Computed values

Task: estimate the r²SCAN result for interstitial Fe (Fe<sub>i</sub>) diffusion in W<sub>2</sub>C (P-31m).
Answer: Bader charge of Fe (in the lowest state) -0.26 e, magnetic moment of Fe (in the lowest state) 0 μB, relaxation volume (in the lowest state) 9.5 Å³, shortest Fe-C distance (in the lowest state) 2.07 Å and shortest Fe-W distance (in the lowest state) 2.37 Å

Task: estimate the r²SCAN result for an additional iron atom in the amorphous HfO<sub>2</sub> matrix (charge state -1, ground-state site in each structural model, averaged over models) (remark: a learned potential made the glass; charge or spin leaves the guest in some cells).
Answer: Bader charge of Fe 0.40 e and net spin moment 2 μB

Q: What does r2SCAN on r2SCAN+rVV10 geometries give for a Fe atom (in C4FeO4; bonded to 4 C, and to N of the surface) of the adsorbed product of the step Fe(CO)5 → Fe(CO)4* + CO on β-Si3N4(0001) with 6.0 NH2 and 6.0 NH per nm² (coverage 0.67 per nm²) (remark: the product may have lower forms)?
A: The Bader charge of Fe (ground state) is 0.80 e.

Task: estimate the r²SCAN result for interstitial Fe (Fe<sub>i</sub>) diffusion in Mo<sub>3</sub>Si (Pm-3n).
Answer: Bader charge of Fe (in the lowest state) -0.68 e, magnetic moment of Fe (in the lowest state) 0 μB, relaxation volume (in the lowest state) 16.5 Å³, shortest Fe-Mo distance (in the lowest state) 2.17 Å and shortest Fe-Si distance (in the lowest state) 2.25 Å